First-principles data

Within r²SCAN-D4//ωB97X-D3(BJ), TaHF⁻ formation by electron attachment to gas-phase TaHF2 with loss of a neutral fluorine atom (remark: not checked against measurements; a ground state's spin is unsure) is found to have a thermochemical threshold E_th(0 K) of 6.12 eV.
Within r²SCAN-D4//ωB97X-D3(BJ), dissociative electron attachment to gas-phase ReO(OH) forming OH⁻ and ReO (remark: not checked against measurements; a ground state's spin is unsure; lacks the spin-orbit correction) is found to have a thermochemical threshold E_th(0 K) of 3.57 eV.
Within r²SCAN-D4//ωB97X-D3(BJ), the gas-phase dissociative ionization e⁻ + SiF2(NH2)2 → SiF(NH2)2⁺ + F + 2 e⁻ (remark: not checked against measurements) is found to have a thermochemical threshold E_th(0 K) of 13.34 eV.
the dissociative (e,2e) reaction of gas-phase Ta(GeH3)Cl4 leading to neutral Ta(GeH3)Cl3 and the Cl⁺ ion was studied in r²SCAN-D4//ωB97X-D3(BJ) (remark: not checked against measurements), where its thermochemical threshold E_th(0 K) equals 17.01 eV.